Computed values

transition-state theory on rev-vdW-DF2//r2SCAN+rVV10 predicts that the reaction C5H15N2Si* → CH3* + C4H12N2Si* at a full inhibitor layer of tris(dimethylamino)(methyl)silane (bound by SiMe(NMe2)3 → SiC5H15N2* + C2H6N*; 1.3 per nm²) on clean (110) surface of molybdenum (A = 1.54 nm² per cell) (remark: r2SCAN+rVV10 missed its lab check on layers' densities and losses; a higher saddle may lie on the way; the products may lie far above their lowest places; with estimated vibrations) has a log10(k_rev/s⁻¹) at 250 °C of 8.1. optB88-vdW//r2SCAN+rVV10 gives the reaction AlMe2(OiPr) → AlC4H10O* + CH3* (AlMe2(OiPr) = isopropoxodimethylaluminium) at a full inhibitor layer of butanethiol (bound by BuSH → C4H9S* + ½ H2; 6.1 per nm²), less one molecule per cell, on clean (110) surface of tungsten (A = 1.48 nm² per cell) (remark: not checked against measurements; the inhibitors move aside, over an unknown barrier; the reference layer relaxed to a lower form) a ΔE_r for forming the adsorbed products from the non-interacting reactants of -0.19 eV. transition-state theory on r2SCAN+rVV10 predicts that the reaction Mo(PhEt)2 → C16H19Mo* + H* (by C-H scission, on the surface's metal atoms; Mo(PhEt)2 = bis(ethylbenzene)molybdenum) on bare TaN(100) (cubic, distorted) (at a gas pressure of 10 Pa, in a 1.54 nm² simulation cell) (remark: this method missed its lab check on sticking probabilities; a higher saddle may lie on the way; a structure isn't fully relaxed; the ideal slab's distortion is peculiar to this cell) has a log10(k_rev/s⁻¹) at 250 °C of -2.5 and a log10 of the reactive sticking probability at 250 °C of 0.0. r2SCAN+rVV10 gives the reaction Ru(EtCp)* + H2 → RuH(EtCp)* + H* (with that H on an atom that held the fragment) on amorphous Ta2O5 surface with an OH density of 4.7 nm⁻² and chemisorbed O-Ru(EtCp)* formed when Ru(EtCp)(NC4H4) reacts at O-H* and releases pyrrole (A = 1.27 nm² per cell) (remark: one patch of a glass that a learned potential made; the slab has a lower form) a transition-state Bader charge of the reacting O atom of -1.32 e and a transition-state Bader charge of the reacting Ru atom of 0.69 e.